| Crystal | Space group | Case | Theory | Remark | Result |
|---|---|---|---|---|---|
| Ca2Pb4Te3Se3 | Pmmn, #59 | 2:2 superlattice | r2SCAN | doubtful | me* 0.23 m_0 |
| Sr2MgZnP2F2 | P2_1/m, #11 | 2:2 superlattice | PET-MAD-S 1.6+D3(BJ) (machine-learned potential) | - | bulk modulus K 64 GPa |
| VNiSi | P6_3/mmc, #194 | - | LDA | - | average DOS within approximately ±0.4 eV of the Fermi level 0.992 states/eV per atom |
| SnCdTe2 | P6_3mc, #186 | - | LDA | - | V/N 34 Å³/atom |